[r2SCAN+rVV10] Sn4Te2SeS [P2/m]: V_zz at the Se nucleus = -5.55 ×10²¹ V/m², asymmetry parameter η of the Se EFG tensor = 0.26, V_zz at the S nucleus = -2.05 ×10²¹ V/m², asymmetry parameter η of the S EFG tensor = 0.22, abs(C_Q) for S = 3.43 MHz, highest zero-field quadrupole resonance frequency of the S nuclei = 1.73 MHz
[r²SCAN] SrNiCuSi [P-6m2]: volume = 18.9 Å³/atom